First-principles data

Compound & Symmetry & Case & Functional & Energy difference ΔE with respect to the unstrained lattice [meV/atom] & Average in-plane stress (tensile positive) [GPa] \\
\hline
fergusonite YNbO4 & C2/c & -2.25% biaxial strain in the (010) plane & r²SCAN & 14.86 & -8.519 \\